r²SCAN+rVV10 gives Tm2CBrCl (No. 156) a heat of formation of -1.77 eV per atom. r²SCAN+rVV10 gives Sr2MnSnSe5 (Cmc21) a heat of formation of -1.37 eV per atom. r²SCAN+rVV10 gives ScHgKBr6 (No. 163) a heat of formation of -1.46 eV per atom. r²SCAN+rVV10 predicts that OsKH2Br8 (No. 2) has a heat of formation of -0.52 eV per atom. DFT (r2SCAN) predicts that WZnCa2N4 (No. 31) has a heat of formation of -0.95 eV per atom. r²SCAN+rVV10 predicts that S4Br2O15 (No. 1) has a heat of formation of -0.86 eV per atom. r²SCAN+rVV10 predicts that Ag2SbAsTe4 (P2/m) has a heat of formation of -0.04 eV per atom. r²SCAN+U+rVV10 gives CoFr4O3 (No. 2) a heat of formation of -1.24 eV per atom. r²SCAN+rVV10 predicts that Hg2BrF2 (No. 2) has a heat of formation of -1.19 eV per atom. DFT (r2SCAN) predicts that In4Pt3Ba (No. 166) has a heat of formation of -0.64 eV per atom. DFT (r2SCAN) gives AgNi2Sc8 (No. 12) a heat of formation of -0.17 eV per atom. DFT (r2SCAN) predicts that PuPO4F (No. 62) has a heat of formation of -3.09 eV per atom. r²SCAN+rVV10 predicts that Na2Rb3CsI6 (No. 12) has a heat of formation of -1.60 eV per atom. DFT (r2SCAN) gives Ti3W3B4 (Amm2) a heat of formation of -0.66 eV per atom. DFT (r2SCAN) gives ZnNiY (No. 62) a heat of formation of -0.43 eV per atom. DFT (r2SCAN) predicts that RuSi2 (No. 64) has a heat of formation of -0.57 eV per atom. When RuSi2 (phase not stated) is measured, the formation enthalpy is -0.231 eV/atom (298 K).